Mo3Ti2Si4 (space group P21/c)
functional: r2SCAN meta-GGA
volume: 15 Å³/atom

IrAl2 (space group Cmcm), (001) surface, 7.1 Å film
functional: DFT (PBEsol)
surface energy: 1.9 J/m2

La5FeAg2 (space group Pbam), (010) surface, 12.2 Å film
functional: HSE06 hybrid DFT
work function: 3.0 eV

Zn3Au2Sc2(100) (space group C2/m), 4.4 Å slab
functional: mBEEF
work function: 3.8 eV

Ac2PH2Br (space group P-3m1)
functional: r2SCAN meta-GGA
lattice constant a: 4.298 Å
lattice constant c: 8.458 Å

Ru2CaBa3O9 (space group P-3m1), Cu incorporated on the Ru sublattice, 25% Cu-doped
functional: r2SCAN meta-GGA
spin polarisation near the Fermi level: 36.45 %

VMoS2Se2 (space group P-6m2), neutral Se on the S site, 24-atom host supercell
functional: DFT-LDA
density of states within about 0.4 eV of the Fermi level: 0.504 states/eV per atom
spin polarisation near the Fermi level: -5.24 %
net spin moment of the cell: 1.747 μB
largest spin moment on one atom: 0.403 μB

Mg6GaSn (space group P4/mmm), neutral C interstitial, 32-atom cell
functional: DFT (PBEsol)
density of states within about 0.4 eV of the Fermi level: 0.375 states/eV per atom

4Hb-TaSe2 (space group P63/mmc), C substituting for Se (site 2 of 2), 1 in 24
functional: rev-vdW-DF2
substitution energy: 2.9 eV

CdCaCs2I6, (10-10)-oriented film, ~7 Å thick, outermost I replaced by Br
functional: rev-vdW-DF2
electron affinity: 2.7 eV

Cu2Co2MoNb3 (space group P4mm)
functional: SevenNet-l3i5 (machine-learned potential)
volume: 14 Å³/atom

Sc2Fe3Al (space group P63/mmc), (10-10) surface, 8.6 Å film
functional: HSE06 hybrid DFT
magnetic moment: 1.0 μB/atom